Calculated properties

Q: What does HSE06 on r²SCAN geometries give for an O atom (neighbours Ga at 1.86 Å (which has 4 O), Zn at 1.96 Å (4 O), In at 2.10 Å (4 O); 3.12 Å from the defect) at an O vacancy (charge +1; the missing O was bonded to 2 In and 1 Ga; nearest metals Ga at 1.9 Å, In at 2.0 Å, In at 2.5 Å, Ga at 3.3 Å and In at 3.7 Å) in low-density non-crystalline InGaZnO$_{4}$ (mass density 4.75 g/cm³) (remark: a learned potential made the glass; this form is never the stable one in HSE06)?
A: The spin-up minus spin-down s-electron count in the atomic PAW sphere is 0.006 electrons and the n$_{p}$↑ − n$_{p}$↓ within the atomic PAW sphere is 0.055 electrons.

Task: estimate the DFT (LDA) result for tetragonal-phase HfO$_{2}$ with space group P42/nmc (in-plane lattice fixed to the polar phase's (011) plane at -3% biaxial strain, most stable orientation of this phase) (remark: not checked against measurements; the tetragonal cell is distorted, and is tetragonal only on average).
Answer: pseudocubic short-axis length 5.027 angstrom, middle pseudocubic lattice parameter 5.077 angstrom and longest pseudocubic lattice parameter 5.315 angstrom

Task: estimate the ωB97M-V//ωB97X-D3(BJ) result for the gas-phase dissociation 1-C4F8 → C2F5 + C2F3 (parent molecule: octafluoro-1-butene) (remark: not checked against measurements).
Answer: bond cleavage energy at 0 K 4.63 eV

Task: estimate the HISS result for an Au interstitial in alpha-Al$_{2}$O$_{3}$ (net spin moment: 0 μB for charge +1, 1 μB for charge 0, metastable defect configuration for charge 0) (remark: one charge is never the lowest (negative U); it has rearranged away from the named sites; from an extrapolated curve; such values missed their lab check).
Answer: reorganization energy in charge state 0, from the optimized geometry of charge state +1 1.50 eV and Huang–Rhys factor S for relaxation in charge state 0 from the geometry of charge state +1 39

Task: estimate the hybrid DFT (HSE06) result for N on O's site next to a vacancy of O in rutile GeO2 (space group P42/mnm) (in its lowest form at each charge) (remark: not checked against measurements).
Answer: defect relaxation volume in charge state +1 at E$_{F}$ = E$_{VBM}$ 3.8 Å3, Ω$_{rel}$ for q = +1 with E$_{F}$ at the conduction-band minimum 12.3 Å3, strain derivative of the defect formation energy, dE_f/dε, for biaxial tension in the (001) plane, q = +1, E$_{F}$ at the VBM -68 meV/% and strain sensitivity of the charged-state formation energy at the VBM, q = +1, uniaxial tensile stress along [100], signed per unit tensile strain -19 meV/%

Q: What does DFT (r2SCAN) give for Ti interstitial in a-W$_{36}$Si$_{14}$N$_{50}$ (relaxed from the largest voids, site-averaged) (remark: not checked against measurements; a learned potential made the glass; the glass settled further at some sites)?
A: The heat of solution relative to bulk Ti is -2.36 eV.

Task: estimate the PBEsol on rescaled r²SCAN geometries result for the Zr-H pair (Zr on Cu's site and interstitial H) in Cu (space group Fm-3m) (108-site supercell) (remark: not checked against measurements; only an order of magnitude, with no vibrational entropy).
Answer: equilibrium log₁₀[c$_{pair}$/(c$_{1}$ c$_{2}$)] in dilute solution at 100 °C (c$_{1}$ and c$_{2}$ for unpaired atoms, all concentrations per host atom) 1.7 and equilibrium log₁₀[c$_{pair}$/(c$_{1}$ c$_{2}$)] in dilute solution at 400 °C (c$_{1}$ and c$_{2}$ for unpaired atoms, all concentrations per host atom) 1.6

Task: estimate the DFT (r2SCAN) result for the Σ37 (610)[001] symmetric tilt grain boundary in fcc Al (remark: not checked against measurements).
Answer: work of separation per unit area 1.62 J/m2